We ran HISS on N on O's site with added F near the interface of amorphous SiO2 on amorphous InGaZnO4 (3.0 Å into the amorphous InGaZnO4 from interface 1) (remark: one site in one model; a metastable level in HSE06; its depth differs with its charge; the same calculation in HSE06 missed its lab check) and found that its ε(-1/-2) − E<sub>VBM</sub>, a-InGaZnO<sub>4</sub> is 2.17 eV. When missing O atom with N added, near the boundary of amorphous Al<sub>2</sub>O<sub>3</sub> on amorphous InGaZnO<sub>4</sub> (within non-crystalline Al<sub>2</sub>O<sub>3</sub>, 1.2 Å from interface no. 1) is calculated with DFT-r2SCAN (remark: one site in one model; one charge is only metastable; includes a wider rearrangement of the stack; the same calculation in HSE06 missed its lab check), the ε(+2/+1) − E<sub>VBM</sub>, a-InGaZnO<sub>4</sub> is 2.15 eV. When extra O atom at an interstitial site near the amorphous HfO<sub>2</sub>/amorphous InGaZnO<sub>4</sub> interface (0.7 Å into amorphous InGaZnO<sub>4</sub> from interface 2, bonded to 1 Hf + 1 In + 1 O at charge +1 and to 2 Hf + 1 In at charge -2) is calculated with DFT-r2SCAN (remark: one site in one model; one charge is only metastable; the glass itself may hold the carrier; the same calculation in HSE06 missed its lab check), the ε(0/-1) − E<sub>VBM</sub>, a-InGaZnO<sub>4</sub> is 1.77 eV.